Simulation summary

Calculations on amorphous Si92Zr8 oxide with r2SCAN+rVV10 (remark: a learned potential made the glass) yield a harmonic heat capacity at 100 K of 0.252 J/g·K, a harmonic heat capacity at 150 K of 0.391 J/g·K, a harmonic heat capacity at 200 K of 0.509 J/g·K, a harmonic heat capacity at 250 K of 0.607 J/g·K, a harmonic heat capacity at room temperature of 0.690 J/g·K and a harmonic heat capacity at 400 K of 0.818 J/g·K.